{"compound": "(2×1)-reconstructed Ge(100) with OH/H-capped dimers (one of each per dimer, every OH on the same side of the row) after OH→F exchange of 3.1 per nm²", "system": "removal of one surface atom as GeF(g), simulation cell with a 1.28 nm² cross-section parallel to the surface", "method": "r²SCAN+rVV10", "remark": "not checked against measurements; an upper bound", "removal energy (at the easiest site found, with any ligands taken from the surface) [eV]": 4.97}